Calculated properties

Compound & Symmetry & System & Theory & Result \\
\hline
ZnIn2SnN4 & Pmn21 & - & r²SCAN & calculated energy band gap 0.28 eV \\
Pb6GeO8 & F-43m & - & derived from a search for surface states (r²SCAN) & semilocal E$_g$(surface)/E$_g$(bulk) 95 % \\
NaErF$_4$ & No. 141 & (111) surface & r²SCAN & surface formation energy 0.59 J/m² \\
Sc$_4$MgRh & No. 216 & (110) surface & r²SCAN & vacuum work function 3.53 eV \\